DFT results

With PBE+U, we obtain for Eu2Ir3Zn10 [P4/mbm] a lattice constant a of 8.893 Å and a lattice constant c of 6.804 Å. With LDA, we obtain for rhombohedral Sr3Mo2O9 [R-3c, rhombohedral] (at 3 GPa) a lattice constant a of 9.487 Å, a lattice constant c of 13.06 Å, a density of 5.860 g/cm³, a mean distance to the nearest neighbour of 2.023 Å, a shortest distance from Mo to its first shell of neighbours of 1.788 Å and a longest distance from Mo to its first shell of neighbours of 1.788 Å.